First-principles data

Within r2SCAN+D3(BJ)-ATM, TiMo7 (space group Cmmm) is found to have a density of states within about 0.2 eV of the Fermi level of 0.469 states/eV per atom.
Within DFT-r2SCAN, Mg2PtCu intermetallic (space group I4/mmm, #139) (using the Mg2PtPd cell parameters) is found to have a density of states within about 0.2 eV of the Fermi level of 0.323 states/eV per atom, a mean Fermi velocity of 9.939 10⁵ m/s, a Drude plasma energy (mean over directions) of 7.662 eV, a Drude plasma energy (in the basal plane) of 7.568 eV, a Drude plasma energy (along c) of 7.848 eV and a resistivity times mean free path, ρλ (mean over directions) of 9.083 10⁻¹⁶ Ω m².
Mo4Ir3Pt intermetallic (space group Fmm2, #42) was studied in DFT-PBEsol, where its density of states within about 0.2 eV of the Fermi level equals 0.573 states/eV per atom, its shear modulus (Hill average) equals 193.3 GPa, its Young's modulus (Hill average) equals 485.8 GPa, its Poisson's ratio (Hill average) equals 0.256, its longitudinal speed of sound in a polycrystal equals 5.991 km/s and its transverse speed of sound in a polycrystal equals 3.429 km/s.
Sc2SeO (space group R-3m, #166) was studied in DFT-r2SCAN, where its density of states within about 0.2 eV of the Fermi level equals 0.162 states/eV per atom and its mean Fermi velocity equals 2.650 10⁵ m/s.
Within mBEEF, PdGaO2 (space group R-3m) is found to have a density of states within about 0.2 eV of the Fermi level of 0.109 states/eV per atom.
Within DFT-r2SCAN, BaCuZnSn intermetallic (space group R3m, #160) is found to have a density of states within about 0.2 eV of the Fermi level of 0.564 states/eV per atom and a mean Fermi velocity of 4.652 10⁵ m/s.
Within DFT-HSE06, A15 Mo3Sn (-2% (001) biaxial strain) is found to have a density of states within about 0.2 eV of the Fermi level of 0.456 states/eV per atom, an energy relative to the unstrained cell of 21.41 meV/atom and a mean in-plane stress, positive in tension of -10.79 GPa.
Hf2TiSi6 (space group C222) was studied in rSCAN, where its density of states within about 0.2 eV of the Fermi level equals 0.368 states/eV per atom.
Within r2SCAN+rVV10, NbNiCo4 intermetallic (space group F-43m, #216) is found to have a density of states within about 0.2 eV of the Fermi level of 1.157 states/eV per atom, a spin polarisation near the Fermi level of -58.22 % and a largest spin moment on one atom of 1.762 μB.
Within DFT-HSE06, the scandium gold fluoride ScAuF6 (space group R-3, #148) is found to have a density of states within about 0.2 eV of the Fermi level of 0.895 states/eV per atom.
the lanthanum silver nickel antimonide La2AgNiSb2 (space group P-6m2, #187) was studied in DFT-HSE06, where its density of states within about 0.2 eV of the Fermi level equals 0.728 states/eV per atom.
Ag4RhNi (space group I422) was studied in DFT-PBEsol, where its density of states within about 0.2 eV of the Fermi level equals 0.659 states/eV per atom, its spin polarisation near the Fermi level equals -24.60 %, its elastic constant C11 equals 139.5 GPa, its elastic constant C12 equals 144.2 GPa, its elastic constant C13 equals 102.6 GPa and its elastic constant C33 equals 219.8 GPa.
Within DFT-r2SCAN, ordered Zn0.75Hg0.25S (space group Cmmm, #65) is found to have a density of states within about 0.2 eV of the Fermi level of 0.076 states/eV per atom.
the copper germanide Cu7Ge (space group Fm-3m, #225) was studied in MS2, where its density of states within about 0.2 eV of the Fermi level equals 0.271 states/eV per atom.
Within HSE03, Ta5Cr intermetallic (space group P-3m1, #164) is found to have a density of states within about 0.2 eV of the Fermi level of 0.867 states/eV per atom, a shear modulus (Hill average) of 52.96 GPa, a Young's modulus (Hill average) of 146.1 GPa, an elastic constant C11 of 261.7 GPa, an elastic constant C12 of 191.1 GPa and an elastic constant C13 of 163.6 GPa.
Within DFT-HSE06, NiAl5 intermetallic (space group C2/m, #12) is found to have a density of states within about 0.2 eV of the Fermi level of 0.317 states/eV per atom.
AuSn intermetallic (space group Pnma, #62) was studied in DFT-r2SCAN, where its density of states within about 0.2 eV of the Fermi level equals 0.418 states/eV per atom.
Ru2Ni intermetallic (space group I4/mmm, #139) (using the Ru2Pt cell parameters) was studied in r2SCAN-L, where its density of states within about 0.2 eV of the Fermi level equals 1.318 states/eV per atom and its mean Fermi velocity equals 3.571 10⁵ m/s.
Nb2Ti2CN2 (space group Imm2, #44) (using the Nb2Mo2CN2 cell parameters) was studied in DFT-r2SCAN, where its density of states within about 0.2 eV of the Fermi level equals 0.460 states/eV per atom.
La3AuGa2 intermetallic (space group P4/mmm, #123) was studied in DFT-HSE06, where its density of states within about 0.2 eV of the Fermi level equals 0.709 states/eV per atom.
Within DFT-HSE06, the yttrium zinc germanide YZn2Ge (space group P4/mmm, #123) (+2.4% (001) biaxial strain, out-of-plane dimension fixed) is found to have a density of states within about 0.2 eV of the Fermi level of 0.247 states/eV per atom, a mean Fermi velocity of 10.42 10⁵ m/s, an energy relative to the unstrained cell of 13.31 meV/atom and a mean in-plane stress, positive in tension of 4.407 GPa.
Zr2N (space group I41/amd) was studied in WC, where its density of states within about 0.2 eV of the Fermi level equals 0.416 states/eV per atom.
ZrPt2Cu intermetallic (space group I4/mmm, #139) (using the TiPt2Cu cell parameters) was studied in AM05, where its density of states within about 0.2 eV of the Fermi level equals 0.347 states/eV per atom and its mean Fermi velocity equals 5.954 10⁵ m/s.
Ga2AlN2P (space group P3m1) was studied in DFT-HSE06, where its density of states within about 0.2 eV of the Fermi level equals 0.043 states/eV per atom, its shear modulus (Hill average) equals 76.16 GPa, its Young's modulus (Hill average) equals 194.0 GPa, its elastic constant C11 equals 253.7 GPa, its elastic constant C12 equals 87.02 GPa and its elastic constant C13 equals 72.49 GPa.